Compound & Symmetry & Case & Functional & Result \\
\hline
CaYIr₄ & F-43m, #216 & - & r2SCAN & formation energy from the elements -0.71 eV atom⁻¹ \\
Ba₂HfTiO₆(100) slab & Fm-3m, #225 & - & r2SCAN & E_surf 1.20 J/m2 \\
Bi₂Sn₃Te₆ & R-3m, #166 & - & r2SCAN+rVV10 & exfoliation energy normalised by in-plane area 18.9 meV Å⁻²; exfoliation energy excluding the vdW contribution 4 meV Å⁻² \\
Ni3Si2 & Cmcm & interstitial Mg & r2SCAN & E_bind (single Mg interstitial) -1.11 eV; intercalation voltage for one added Mg atom -0.55 V; relaxation volume of one Mg interstitial 11.8 Å3; total magnetic moment of the cell with one extra Mg atom relative to the pristine cell 0.00 μ_B \\